{"compound": "perovskite-phase SrHfO3 with 1 yttrium and 1 niobium co-substituted for hafnium in every 8 formula units", "system": "lowest-energy configuration in the search, zero-stress geometry, symmetry P-1", "method": "HSE06 on r2SCAN+rVV10 geometries", "remark": "not checked against measurements", "calculated energy band gap [eV]": 4.5}
{"compound": "rutile TiO2 with 2 In for Ti and 1 O vacancy in 12 formula units", "system": "lowest arrangement found, stress-free, space group Pm", "method": "DD-PBE0 on r2SCAN+rVV10 geometries", "remark": "not checked against measurements; the rutile cell can't hold a distortion that may lower it", "calculated energy band gap [eV]": 3.4}